Within HSE06 on r2SCAN+rVV10 geometries, HfO2 in the tetragonal P42/nmc structure with Er replacing 12.5% of the cations, charge-balanced by vacancies on 3.12% of the O sites (σ = 0, single SQS configuration, Hf28Er4O62) (remark: the same calculation in r2SCAN+rVV10 missed its lab check; the tetragonal cell is distorted, and is tetragonal only on average) is found to have an energy above the polar orthorhombic phase (Pca2_1) of -5.5 meV per formula unit.